In experiments on CrSi2 (P6222), the smallest direct gap is 0.67 eV (optical absorption). Calculations on C40 chromium disilicide with LC-ωPBE yield a calculated smallest direct gap of 6.132 eV.

Calculations on K₂I₃Br [C2/m, no. 12] with PBEsol+D3(BJ) yield a mean electron mass of 0.56 electron masses.

With PBEsol+DMFT, we obtain for Fe6C3N2 [R-3m] (at 6 GPa) a largest lasting moment of a d shell in the paramagnet of 0.510 μB, a largest instantaneous moment of a d shell of 1.910 μB and a mass enhancement of the quasiparticles of 1.569.

With PBEsol, we obtain for SiGeO4 [I-4] (+5.4% shear strain between [100] and [001]) a calculated smallest direct gap of 4.768 eV.